Computed values

Task: estimate the DFT-r2SCAN result for neutral $\mathrm{Al_{Hf}}$ in AlNbHf$_2$ in P4/mmm, #123 (32 atoms/cell).
Answer: mean outward NN displacement Δr around the defect -0.080 Å and largest host-atom relaxation distance 0.206 Å

Q: What does PBEsol+SOC give for the (100) facet of Mn$_2$YSi$_2$ in I4/mmm, #139 (3.8 Å thin film)?
A: The calculated band gap is 0.00 eV.

Q: What does DFT-r2SCAN give for $\mathrm{Ti_{Zr}}$ (site 2 of 2) in WTa$_2$Zr$_2$C$_5$ in Cm, #8 (1/6 substitution)?
A: The a is 5.523 Å, the b-axis lattice constant is 3.189 Å, the cell length c is 13.14 Å, the average distance from the impurity site to the 6 nearest atoms is 2.260 Å and the volume change per atom is -1.389 %.

Task: estimate the HSEsol result for $\mathrm{Sn_{Hf}}$ in HfTe$_3$ in P2$_1$/m, #11 (dopant: Sn, 12.5%) (remark: doubtful).
Answer: electronic DOS in a window of about ±0.4 eV centered on the Fermi energy 0.316 states/eV per atom

Task: estimate the HSE12s result for the (110) facet of SnCuAg in F$\bar{4}$3m, #216 (10.7 Å thin film) (remark: doubtful: it includes the strain energy of another functional's geometry).
Answer: surface energy σ 0.80 J m⁻²

Task: estimate the r²SCAN+rVV10 result for NbCoAl in Pnma.
Answer: volume per atom 14.2 A^3/atom

Q: What does vdW-DF-C09 give for Co$_2$ZrY$_2$ in Immm, #71?
A: The electronic DOS in a window of about ±0.2 eV centered on the Fermi energy is 0.887 states/eV per atom.

Task: estimate the v2-sregTM result for the (010) facet of PtIrGe$_2$ in P2$_1$/m, #11 (7.4 Å thin film).
Answer: electronic DOS in a window of about ±0.2 eV centered on the Fermi energy 0.497 states/eV per atom

Task: estimate the DFT-HSE06 result for the (001) facet of orthorhombic FeYO$_3$ (5.1 Å thin film) (remark: doubtful: it includes the strain energy of another functional's geometry).
Answer: surface energy σ 0.91 J m⁻²

Task: estimate the r²SCAN+rVV10 result for $\mathrm{Cd_{W}}$ in D019 Ir$_3$W (1/6 substitution).
Answer: energy of substitution 1.55 eV

Q: What does r²SCAN+D3(BJ) give for $\mathrm{Cl_{Se}}$ (site 6 of 7) in Pt$_2$Ti$_2$SSe$_7$ in P3m1, #156 (1/21 substitution)?
A: The a is 3.616 Å, the cell length c is 22.98 Å, the average distance from the impurity site to the 3 nearest atoms is 2.634 Å and the volume change per atom is 0.936 %.

Task: estimate the optPBE-vdW result for $\mathrm{Bi_{Sb}}$ (next to 1 Al and 3 In) in AlIn$_5$As$_4$Sb$_2$ in P1, #1 (1/4 substitution) (remark: doubtful: it includes the strain energy of another functional's geometry).
Answer: energy of substitution 0.39 eV